DFT results

- TaCr2 (space group P63/mmc), (10-10) surface, 4.2 Å film: DFT-PBEsol (remark: doubtful) work function 4.42 eV
- LiNiP (space group P4/nmm), (100) surface plane, 9.3 Å thick: DFT-PBE work function 4.35 eV
- CNZr2 (space group R-3m), (11-20) surface plane, 4.9 Å thick: DFT-PBEsol work function 3.37 eV
- Au3Bi (space group Pmmn), (100) surface plane, 7.0 Å thick: RPBE work function 4.40 eV
- ordered Zr0.5Ti0.5Sn (space group Pmn2_1), (100) surface plane, 8.5 Å thick: DFT-r2SCAN work function 3.92 eV
- AlCu (space group R-3m), (10-11) surface plane, 7.2 Å thick: rev-vdW-DF2 work function 4.54 eV
- ordered Si1.5Ge0.5C (space group Imm2), (100) surface plane, 4.8 Å thick: DFT-PBEsol work function 5.20 eV
- Cu, (111) surface plane, 16.5 Å thick: r2SCAN+D3(BJ) work function 4.85 eV [experiment: work function 4.94 eV (fcc, single crystal, (111) face, photoemission)]
- CsCl-type BeCo, (110) surface plane, 11.0 Å thick: DFT-PBEsol work function 5.03 eV
- ordered Zr0.5Ti0.5Si2 (space group Amm2), (010) surface plane, 9.0 Å thick: DFT-r2SCAN work function 4.43 eV
- CNTi2 (space group P-3m1), (10-10) surface plane, 5.2 Å thick: DFT-PBE work function 2.96 eV
- SSiZr (space group P4/nmm), (100) surface plane, 10.5 Å thick: DFT (LDA) work function 4.65 eV
- AsMn (space group Pnma), (100) surface plane, 8.1 Å thick: DFT-PBE work function 4.80 eV
- L12 Ag3Mg (space group Pm-3m), (111) surface plane, 7.1 Å thick: r2SCAN+D4 work function 4.25 eV
- N2NbTi (space group P-6m2), (11-20) surface plane, 8.9 Å thick: PW91 work function 3.39 eV
- Hf3TiCN3 (space group P4mm), (110) surface, 11.3 Å film: DFT-PBE work function 2.56 eV